crystal, space group, theory, remark, result
Sr2CP2ClBr, "Cm, No. 8", DFT (LDA), -, hole mass (harmonic mean over directions) 0.596 m_e
Mg2Zn2Se3Te, "Cm, No. 8", DFT-PBEsol, doubtful, hole mass (harmonic mean over directions) 0.381 m_e
Mg2HgZn2S5, "R3m, No. 160", DFT (r2SCAN), -, hole mass (harmonic mean over directions) 0.557 m_e
NaMoAl2F6, "Fm-3m, No. 225", DFT (r2SCAN), doubtful, hole mass (harmonic mean over directions) 7.324 m_e
CsRbK2Au2Bi2, "Pm, No. 6", DFT (r2SCAN), doubtful, hole mass (harmonic mean over directions) 1.649 m_e
Al5NP3As, "Imm2, No. 44", DFT (r2SCAN), doubtful, hole mass (harmonic mean over directions) 0.375 m_e
Ga4C3, "R-3m, No. 166", DFT (r2SCAN), -, hole mass (harmonic mean over directions) 0.365 m_e
RbPbIrH6, "P3m1, No. 156", DFT-PBEsol, -, hole mass (harmonic mean over directions) 1.491 m_e; shear modulus (Hill average) 9.92 GPa; Young's modulus (Hill average) 25.42 GPa; elastic constant C11 52.44 GPa; elastic constant C12 20.78 GPa
ThSe2Cl2, C2/m, HSE06+D3(BJ), doubtful, hole mass (harmonic mean over directions) 0.970 m_e
ScGaAl2N4, Cmmm, DFT (r2SCAN), -, hole mass (harmonic mean over directions) 0.602 m_e
Cu2TeI2Br4, "P-1, No. 2", r2SCAN+rVV10, doubtful, hole mass (harmonic mean over directions) 1.068 m_e
Ga7N3As4, "R3, No. 146", DFT (LDA), -, hole mass (harmonic mean over directions) 0.740 m_e
TiGe3C4, "P3m1, No. 156", LMBJ, -, hole mass (harmonic mean over directions) 0.556 m_e
K2CdBr4, "C2/m, No. 12", DFT-PBEsol, doubtful, hole mass (harmonic mean over directions) 1.056 m_e
K2CdCl2Br2, "I4/mmm, No. 139", WC, doubtful, hole mass (harmonic mean over directions) 1.886 m_e
MgZn2Se3, "P3m1, No. 156", optB86b-vdW, -, hole mass (harmonic mean over directions) 0.285 m_e
TaAsO5, "P4/nmm, No. 129", rMS-RPBEl, doubtful, hole mass (harmonic mean over directions) 2.598 m_e
Mg2CdS2Se, "Cmc2_1, No. 36", DFT (r2SCAN), -, hole mass (harmonic mean over directions) 0.694 m_e
NaYLuF7, "Amm2, No. 38", DFT-PBEsol, doubtful, hole mass (harmonic mean over directions) 3.053 m_e
La3Au3SbP2H3, R3, DFT (LDA), doubtful: the gap is so narrow that the bands may be inverted, hole mass (harmonic mean over directions) 0.108 m_e
MgZn3S3Te, "P3m1, No. 156", DFT (r2SCAN), -, hole mass (harmonic mean over directions) 0.332 m_e
RbScTe2, R-3m, WC, -, hole mass (harmonic mean over directions) 0.284 m_e
Ga4B3As7, "R3m, No. 160", DFT (r2SCAN), -, hole mass (harmonic mean over directions) 0.155 m_e
Rb2KInI3Br, "Pm, No. 6", DFT-PBEsol, doubtful, hole mass (harmonic mean over directions) 1.340 m_e
ScBi2SbS6, "P1, No. 1", DFT (r2SCAN), doubtful, hole mass (harmonic mean over directions) 1.018 m_e
Au2ZnCl4, I-42m, EV93, doubtful, hole mass (harmonic mean over directions) 5.185 m_e
Sr3PBr3, "Pm-3m, No. 221", DFT (LDA), -, hole mass (harmonic mean over directions) 0.375 m_e
Ga2GeTe, "I-42d, No. 122", DFT (r2SCAN), -, hole mass (harmonic mean over directions) 0.099 m_e; highest zone-centre vibration of the computed cell 291.6 cm⁻¹
LiAg2NbS4, "P-42m, No. 111", optB88-vdW, -, hole mass (harmonic mean over directions) 0.872 m_e
YScIn2N4, "P4/mmm, No. 123", hybrid DFT (HSE06), doubtful, hole mass (harmonic mean over directions) 0.554 m_e
Ba3O2Se, P-3m1, DFT (LDA), -, hole mass (harmonic mean over directions) 0.752 m_e
MgAl2HfO6, "R3, No. 146", mBEEF, doubtful, hole mass (harmonic mean over directions) 2.647 m_e